{"compound": "NbHfS₄", "space_group": "P-6m2", "method": "rVV10", "remark": "without LO-TO splitting", "top optical phonon [cm-1]": 371}
{"compound": "Cs2K2OIBr", "space_group": "I4mm", "method": "GGA-PBEsol", "elastic constant C33 [GPa]": 18.39, "elastic constant C44 [GPa]": 1.82}
{"compound": "lanthanum ditelluride (LaTe₂)", "space_group": "C2/m", "system": "[100] axis strained uniaxially by +0.75%", "method": "r²SCAN", "remark": "doubtful", "static permittivity": 22.8}
{"compound": "NbNi₂", "space_group": "Fd-3m", "method": "r²SCAN+SOC", "density of states within about 0.2 eV of the Fermi level [states/eV per atom]": 1.672}
{"compound": "Ta₄CO₃", "space_group": "Pm-3m", "method": "TPSS", "computed band gap [eV]": 0.00}
{"compound": "Pb₂TeI₂", "space_group": "R-3m", "method": "GLLB-SC", "computed band gap [eV]": 2.53}
{"compound": "corundum-type In2O3", "space_group": "R-3c", "system": "+1.5% biaxial strain in the (11-20) plane", "method": "LDA", "energy relative to the unstrained cell [meV/atom]": 4.222, "mean in-plane stress, positive in tension [GPa]": 3.501}
{"compound": "YZn₂Si₂", "space_group": "C2/m", "method": "vdW-DF3-opt2", "remark": "doubtful: it includes the strain energy of another functional's geometry", "energy of formation [eV/atom]": -0.35}